First-principles data

Compound & Space group & Method & Formation energy per atom [eV per atom] \\
\hline
HfMoO4(SeO3) & P3 & r²SCAN & -2.19 \\
CsCr2F5 & C2/m, #12 & r2SCAN+U & -2.80 \\
RbNaMnI4 & I-4 & r2SCAN+U & -1.27 \\
NaTi2VO6 & Cmcm & r2SCAN+rVV10 & -2.98 \\